Calculated properties

compound	system	method	result
gaseous RhH(CH3)Cl(CO)	-	ωB97X-D3(BJ)	dipole moment 3.59 D
gaseous Ta(N(CH3)2)Br4	-	ωB97X-D3(BJ)	dipole moment 4.64 D
pair of neutral Mn and Ru atoms in vacuum	lowest-lying state found, taken as positive with the positive pole at Ru	scalar-relativistic r2SCAN	dipole moment (1.2 Å apart) -0.25 D; dipole moment (1.3 Å apart) -0.22 D; dipole moment (1.4 Å apart) -0.29 D; dipole moment (1.5 Å apart) -0.11 D; dipole moment (1.6 Å apart) 0.36 D; dipole moment (1.8 Å apart) 0.33 D
gaseous Hf(NMe2)3(OtBu)	-	PBE0-D3(BJ)	dipole moment 0.62 D; HOMO energy -5.82 eV; computed HOMO-LUMO gap 5.50 eV; zero-point energy 968.2 kJ/mol; standard entropy at 298 K 685 J/(mol K); harmonic wavenumber of the strongest infrared band 2963 cm-1